First-principles data

| compound | space group | functional | average nearest-neighbor distance around Rb (CN = 6) [Å] | average nearest-neighbor distance around K (CN = 6) [Å] |
|---|---|---|---|---|
| ordered K0.5Rb2.5AuBr2 | C2/m, No. 12 | HSE06 | 3.505 | 3.425 |